{"formula": "borophosphosilicate glass (BPSG) with 3 B and 2 P atoms per 14 Si atoms (Si28B6P4O75 cell)", "case": "one Xe atom, at the transition state in one cell's bottleneck window, ringed by 5 silicon, 2 phosphorus and 7 oxygen atoms, centered 0.87 Å from the nearest atom of the unperturbed matrix, closest approach 2.87 Å between xenon and oxygen", "xc": "r2SCAN+rVV10", "remark": "the glass is a bond-switching model; bonds of the glass change; counted from a lower form of the glass", "Bader effective charge of xenon [e]": 0.06, "maximum atomic displacement of the glass [Å]": 2.47, "strain energy E_strain of the host glass [eV]": 0.78}